First-principles data

| crystal | system | method | remark | number of Bader electrons that the electrode gains from the defect | length of the O atom's shortest bond, to Hf [Å] | Bader charge of the O atom [e] |
|---|---|---|---|---|---|---|
| interstitial O in a stack of monoclinic HfO<sub>2</sub>(010) sandwiched between Mo(110) electrodes | defect in the m-HfO<sub>2</sub> layer, 6.2 Å away from the electrode's terminating plane at interface 1, at a density of 9.4 × 10¹³ cm⁻² | HSE06 | one site in one model; the defect moves or rebonds away from this site | -0.81 | 2.060 | -1.36 |